Crystal & Space group & System & Method & Remark & Total hafnium spin population [electrons] & Total oxygen spin population [electrons] & Total strontium spin population [electrons] & Total tantalum spin population [electrons] \\
\hline
hafnium oxide HfO$_2$ & Pca2$_1$, orthorhombic & Ta-Sr pair ($\mathrm{Ta_{Hf}}$–$\mathrm{Sr_{Hf}}$), -2 charge state, S = 1/2, symmetry close to C1 & PBEsol on HSE06 geometries & the electron may be partly the host's own & 0.13 & 0.27 & 0.00 & 0.60 \\